Simulation summary

compound & symmetry & system & functional & remark & spin density integrated over the atom's Voronoi cell [electrons] \\
\hline
HfO2 & Pca21 & Si on Hf's site next to interstitial O, charge -1, spin 1/2, about C1 symmetry, nucleus: Hf with 7 O at 2.03 to 2.21 Å, 3.42 Å from the atom with the most spin & r2SCAN on HSE06 geometries & this charge is never the stable one; the electron may be partly the host's own & 0.004 \\
4H-SiC & P63mc & Al on Si's site next to O on C's site, 4H polytype, charge 0, spin 1/2, on the hexagonal site of C and the quasi-cubic site of Si, about C1 symmetry, nucleus: Si with 3 C at 1.85 to 1.86 Å, with the most spin & r2SCAN on HSE06 geometries & - & 0.461 \\